{"formula": "adsorbed N2 on Ru(0001) with preadsorbed F at 11.8 atoms/nm²", "case": "surface cell area 1.02 nm²", "xc": "rev-vdW-DF2", "shortest adsorbate-to-substrate N–Ru bond distance [Å]": 2.04, "N-N bond length of the adsorbed species [Å]": 1.11}